DFT results

Task: estimate the r2SCAN+rVV10//rev-vdW-DF2 result for the elementary step HCHO(ad) → CH2(ad) + O(ad) on acac-modified Ru(0001) (ligand density 2.5 nm⁻²) (1.59 nm² cell, acac: acetylacetonate) (remark: the same calculation in rev-vdW-DF2 missed its lab check on clean surfaces' barriers; the barrier may be too high, as the path starts above the reactants' lowest state).
Answer: activation energy from the adsorbed reactant 0.96 eV and activation barrier for the back reaction starting from separately adsorbed products 2.06 eV

Task: estimate the RPBE//rev-vdW-DF2 result for the reaction chd* → cyclo[CH2CHCHCHCHCH]* + H* on Rh(111) precovered with 2.5 Me-amd per nm² (1.57 nm² cell, Me-amd: N,N'-dimethylacetamidinate, chd: 1,3-cyclohexadiene) (remark: the reactant is unbound in this method, so this means little).
Answer: activation energy from the adsorbed reactant 0.43 eV

Task: estimate the r2SCAN+rVV10//rev-vdW-DF2 result for the elementary step N2H4(ad) → NH2NH(ad) + H(ad) on acac-modified Ir(111) (ligand density 1.9 nm⁻²) (1.61 nm² cell, acac: acetylacetonate) (remark: the same calculation in rev-vdW-DF2 missed its lab check on clean surfaces' barriers).
Answer: activation energy from the adsorbed reactant 0.66 eV and activation barrier for the back reaction starting from separately adsorbed products 0.84 eV

Task: estimate the rev-vdW-DF2 result for CH3OH(ads) → CH3O(ads) + H(ads) on Mo(110) at a N(CH3)2 precoverage of 4.5 nm⁻² (1.12 nm² cell) (remark: this method missed its lab check on clean surfaces' barriers; the layer rearranges into a higher form than its reference, and a lower one may exist).
Answer: activation energy from the adsorbed reactant 0.25 eV and activation barrier for the back reaction starting from separately adsorbed products 1.91 eV

Q: What does r2SCAN+rVV10//rev-vdW-DF2 give for the CHCHCHCHCH* fragmentation step giving CHCHCH* + C2H2* on a CoSi2(110) slab with an Co/Si mixed termination (remark: the same calculation in rev-vdW-DF2 missed its lab check)?
A: The activation energy from the adsorbed reactant is 0.75 eV.

Task: estimate the optB88-vdW//rev-vdW-DF2 result for the surface reaction CH3C(CH2)N* → CH3C(CH)N* + H* over θ-CuAl2(101) (Al/Cu termination) (remark: the same calculation in rev-vdW-DF2 missed its lab check; the surface itself rearranges).
Answer: activation energy from the adsorbed reactant 1.04 eV